First-principles data

shorted SrRuO3(001)/PbTiO3(001)/SrRuO3(001) MFM stack (tetragonal P4mm ferroelectric, RuO2 electrode termination), 17 cation planes thick, ending in PbO, cubic perovskite SrRuO3 strained to fit the film, abrupt single-domain model, with Ba in place of all the outermost cations at its top interface, polarized away from the top interface, at the interface that the polarization points toward
functional: r²SCAN+rVV10
remark: not checked against measurements
number of contacts from film Pb to electrode Sr, normalized by interface area: 6.6 per nm²
minimum d(Pb–Sr) across the interface (film Pb, electrode Sr): 3.89 Å
mean interfacial bond length between film Pb and electrode Sr: 3.89 Å